Zr2Pt9In (P4/mmm); DFT-r2SCAN; reflectivity at 450 nm: 60 %; reflectivity at 550 nm: 60 %; reflectivity at 633 nm: 61 %; reflectivity at 650 nm: 61 %
monoclinic SrCuZn (C2/m); DFT-r2SCAN; reflectivity at 450 nm: 51 %; reflectivity at 550 nm: 66 %; reflectivity at 633 nm: 66 %; reflectivity at 650 nm: 67 %